Calculated properties

* Mo(cyclo[CCHCHCHCHCH])(C6H6) adsorbed on Si-terminated Mo5Si3(110): rev-vdW-DF2 net Bader charge on the adsorbate -0.11 e, work function change on adsorption (one adsorbate per 1.68 nm²) -1.01 eV, highest harmonic wavenumber of the adsorbate 3117 cm-1
* Al(CH3)3/Al3Sc(111) adsorption system (Al/Sc-terminated, precovered with 10.3 Sc atoms nm⁻²), surface cell area 1.16 nm²: rev-vdW-DF2 (remark: the surface itself rearranges; the program warned about an electronic state) net Bader charge on the adsorbate -1.66 e, work function change on adsorption -0.51 eV, highest harmonic wavenumber of the adsorbate 2997 cm-1
* SiMe3(NMe2) adsorbed on bare Ni(111), coverage 1.20 per nm², intact: r2SCAN+rVV10 net Bader charge on the adsorbate 0.01 e, work function change on adsorption -1.55 eV, magnitude of the adsorbate's Hirshfeld spin moment 0.03 μB
* Mo(N(CH3)2)2(NH2) adsorbed on Mo/N-terminated β-Mo2N(001): rev-vdW-DF2 net Bader charge on the adsorbate -0.32 e, work function change on adsorption (one adsorbate per 1.08 nm²) -0.94 eV, highest harmonic wavenumber of the adsorbate 3423 cm-1
* CH3CHCHCH2 adsorbed on Ru(0001): rev-vdW-DF2 net Bader charge on the adsorbate -0.28 e, work function change on adsorption (one adsorbate per 1.02 nm²) -0.75 eV, highest harmonic wavenumber of the adsorbate 3058 cm-1
* HfBr4 adsorbed on hydroxylated anatase TiO2(001), with 4.7 terminal OH per nm², coverage 0.78 per nm², intact: r2SCAN+rVV10 (remark: distant slab atoms move, so it may depend on the cell's size; the real surface's reconstruction is left out) net Bader charge on the adsorbate 0.11 e, vacuum level shift on adsorption 0.41 eV
* NO on β-Si3N4(0001) with 6.0 F and 6.0 NH per nm², adsorbed as the whole molecule, 0.67 per square nanometre: r2SCAN+rVV10 net Bader charge on the adsorbate 0.01 e, vacuum level shift on adsorption -0.07 eV, magnitude of the adsorbate's Hirshfeld spin moment 0.96 μB
* C2F4 adsorbed on α-cristobalite SiO2(101) with 4.9 single silanols per nm², coverage 0.61 per nm², intact: r2SCAN+rVV10 (remark: at best metastable, as a reacted form is lower in r2SCAN+rVV10) net Bader charge on the adsorbate -0.02 e, vacuum level shift on adsorption -0.08 eV